formula  system  method  remark  result
clean (2 × 1) Si(001) surface  band of the Si-H stretch of SiH bonded to three Si (one mode per cell) at the reacting site after the step SiH3Cl(g) → SiH2Cl* + H* (at the two atoms of one dimer (bare Si and bare Si)), supercell cross-section 2.4 nm²  DFT-PBEsol  the product may have lower forms  wave number (harmonic) 2092 cm-1
Q³ α-cristobalite SiO2(101) surface (4.9 SiOH nm⁻²)  band of the umbrella of CH3 bonded to N (2 modes per cell) at the reacting site after the step O-Hf(C5H5)(NMe2)2* → O-HfH(C5H5)(NMe2)* + MeN=CH2 (earlier: HfCp(NMe2)3 binds at O-H and loses NMe2 as HNMe2), supercell cross-section 1.6 nm²  DFT-PBEsol  such values missed their lab check in r2SCAN+rVV10; the product may have lower forms  intensity-weighted average harmonic wavenumber 1390 cm-1